amorphous InGaZnO<sub>4</sub> (quenching rate = 270 K/ps) with one O atom replaced by F (substituting for O that had Zn neighbors at 1.89, 1.95 and 2.10 Å and one In at 2.17 Å, Fermi energy at the conduction band edge, with respect to ½F<sub>2</sub> and ½O<sub>2</sub>) was studied in DFT-HSE06 (remark: a learned potential made the glass; not checked against measurements; one site in one model; includes a lasting rearrangement of the glass), where its formation energy in charge state -1 equals -0.31 eV.
Tricarbonyl(2,3-dimethylbutadiene)ruthenium adsorbed on a full inhibitor layer of acetic acid (bound by AcOH + OH* → C2H3O2* + H2O; 3.4 per nm²) on amorphous SiO2 with 4.1 OH per nm² (1.45 nm² cell, gas at 10 Pa) was studied in transition-state theory on r2SCAN+rVV10 (remark: not checked against measurements; one patch of a glass that a learned potential made; the slab has a lower form; with estimated vibrations), where its log10 of the equilibrium fractional coverage by the intact molecule at 250 °C, ignoring reactions equals -7.9.
CH<sub>2</sub>CO on Ru(10-11) was studied in detailed balance with unit sticking on r2SCAN+rVV10//rev-vdW-DF2 (remark: the same calculation in rev-vdW-DF2 missed its lab check on binding energies), where its log10 k<sub>des</sub> (s⁻¹) at 200 °C equals -11.7, its log10 k<sub>des</sub> (s⁻¹) at 300 °C equals -6.5 and its log10 k<sub>des</sub> (s⁻¹) at 400 °C equals -2.9.
Within r2SCAN+rVV10, the band of the rock of NH2 bonded to Si (4 modes per cell) at the reacting site before the step N-H* + HfCl4 → N-HfCl3* + HCl on fully passivated Si(100)-2×1 with one NH<sub>2</sub> on each dimer atom along one side of the row and one H on each along the other (supercell cross-section 1.2 nm²) is found to have a ν̃_harm of the band's lowest-wavenumber component of 859 1/cm and a ν̃_harm of the band's highest-wavenumber component of 874 1/cm.
The reaction O-H* + WF6 → O-WF5* + HF (first ligand exchange) on hydroxylated monoclinic HfO2(001), with 7.6 bridging OH per nm² (slab area 1.06 nm² per cell) was studied in RPBE//r2SCAN+rVV10 (remark: not checked against measurements), where its reactant E<sub>ad</sub> (negative for exothermic adsorption) equals 0.22 eV and its ΔE from infinitely separated reactants to infinitely separated products for the best of the sites tested equals 0.09 eV.